Calculated properties

## Au2SiSe3 (Cmc21), on the lattice of Ag2SiSe3
EV93 results
theoretical lowest direct band-gap energy E_dir: 1.764 eV

## Mg2Pb2SeTe3 (P-4m2, tetragonal)
r2SCAN meta-GGA results
formation enthalpy: -0.72 eV/atom

## PdMnYGe2 (I-4m2, tetragonal)
GAM results
mean atomic volume: 18.7 A^3/atom

## Al2LuYO6 (P-3m1, trigonal), +2% strain along [1-100], no Poisson relaxation
HSE06 hybrid DFT results
theoretical lowest direct band-gap energy E_dir: 5.558 eV

## H3CdSI3 (P1, triclinic)
B1WC results
theoretical bandgap energy: 3.06 eV

## Te2SeSO8 (Cm, monoclinic), +1% strain along [010], no Poisson relaxation
GLLB-SC results
electron band mass: 0.61 m_e

## Hg2Cd2MgSe5 (C2, monoclinic)
r2SCAN meta-GGA results
direction-averaged hole mass mh (harmonic mean): 0.196 m_e
energy relative to the I-4m2 ordering: 2.216 meV per atom

## RbAsF4 (C2, monoclinic)
SevenNet-l3i5 (machine-learned potential) results
lowest zone-center optical phonon frequency (negative if imaginary): 62.48 cm⁻¹

## Al2In3P3Sb2 (Imm2, orthorhombic), +1% strain along [100], no Poisson relaxation
HSE06 hybrid DFT results
theoretical bandgap energy: 1.07 eV

## SnHgCu2S2Se2 (P1, triclinic)
r2SCAN meta-GGA results
mean atomic volume: 23.0 A^3/atom

## NbSi (P6_3/mmc, hexagonal)
optB88-vdW results
remark: doubtful: it includes the strain energy of another functional's geometry
total energy with respect to the Cmmm structure: -0.75 meV per atom

## Cs2AuH5 (I4mm)
optB88-vdW results
direction-averaged hole mass mh (harmonic mean): 1.175 m_e

## WZr8 (I4/mmm, tetragonal)
GGA-PBEsol results
remark: without LO-TO splitting
top zone-centre optical mode: 187 cm⁻¹

## Sr2SnI6 (R-3m)
rev-vdW-DF2 results
direction-averaged hole mass mh (harmonic mean): 2.171 m_e

## ZnHgSe2 (Cm, monoclinic), +1.5% strain along [11-20], no Poisson relaxation
HSE06 hybrid DFT results
avg. NN distance rNN: 2.530 Å
shortest Se–X distance (X in the first shell): 2.467 Å
largest Se–ligand distance in the first coordination shell: 2.659 Å

## MnNb4 (C2/m)
GGA-PBEsol results
lowest zone-center optical phonon frequency (negative if imaginary): 112.1 cm⁻¹

## Ru5Nb4Ta (P2/m, monoclinic), 5 GPa
r2SCAN meta-GGA results
largest Ta–ligand distance in the first coordination shell: 2.649 Å
ΔV/V0: -1.907 %

## VNbSi3C5 (P3m1, trigonal)
SevenNet-l3i5 (machine-learned potential) results
isotropic shear modulus μ (Hill approximation): 67.00 GPa
Young's modulus (Voigt–Reuss–Hill average): 179.8 GPa
elastic modulus C11: 298.9 GPa
elastic modulus C12: 123.0 GPa
elastic modulus C13: 132.9 GPa
elastic modulus C33: 328.1 GPa

## Mo3Co4Ni5 (P4/mmm), on the lattice of Fe3Co4Ni5
GGA-PBEsol results
theoretical bandgap energy: 0.00 eV

## GaCu2CoSc4 (R-3m, rhombohedral), (10-10) in-plane biaxial strain of +1.2%
GGA-PBEsol results
mean atomic volume: 16.6 A^3/atom

## In3YLa2Te6 (C2/m, monoclinic)
GGA-PBEsol results
mean atomic volume: 34.1 A^3/atom

## Pb4STe3 (R-3m, rhombohedral)
SCAN results
theoretical bandgap energy: 0.60 eV

## Cu2Pt2Co (P-3m1, trigonal)
PBEsol+DMFT results
largest long-lived d-shell local moment in the paramagnetic state: 1.624 μB
maximum instantaneous local moment of a d shell: 1.883 μB

## Cu2ZnSiS2Se2 (Fmm2), at 12 GPa
HSE06 hybrid DFT results
theoretical bandgap energy: 2.53 eV

## SnY4Te4 (C2/m, monoclinic)
OFR2 results
remark: doubtful: it includes the strain energy of another functional's geometry
formation enthalpy: -1.42 eV/atom

## PuCo3C (Pm-3m)
DFT-LDA results
lowest zone-center optical phonon frequency (negative if imaginary): -41.91 cm⁻¹

## Ti7Ir (I4/mmm, tetragonal)
SevenNet-l3i5 (machine-learned potential) results
remark: doubtful: it relaxed to a cell whose proportions differ from the given one's by over 8%
bulk modulus: 88 GPa

## TiV4C5 (R-3m, rhombohedral), (0001) in-plane biaxial strain of -1%
r2SCAN meta-GGA results
mean atomic volume: 9.0 A^3/atom

## Pb5GeO8 (P-1, triclinic)
rev-vdW-DF2 results
E_onset (α = 10 μm⁻¹): 2.355 eV
reflectivity R(λ = 589 nm): 26.95 %
real refractive index (589 nm): 3.159
extinction coefficient k at 589 nm: 0.035
real refractive index (193 nm): 1.704
extinction coefficient k at 193 nm: 1.461

## Bi2SbS4 (Imma, orthorhombic), -2% [100] uniaxial strain
GGA-PBEsol results
mean density of states in a window of roughly ±0.4 eV centred on EF: 0.312 states/eV per atom
strain energy: 0.294 meV per atom
uniaxial stress (+ tensile, − compressive): -0.302 GPa

## MoBa3S6 (C2/m, monoclinic)
r2SCAN0 results
remark: doubtful
theoretical lowest direct band-gap energy E_dir: 1.482 eV

## NbMoCdC (P-3m1)
PET-OMAD-S (machine-learned potential) results
elastic modulus C44: 67.14 GPa
isotropic Poisson ratio (VRH): 0.292
isotropic aggregate VP: 5.179 km s⁻¹
transverse elastic wave velocity in the polycrystal: 2.809 km s⁻¹
θD^el: 380.2 K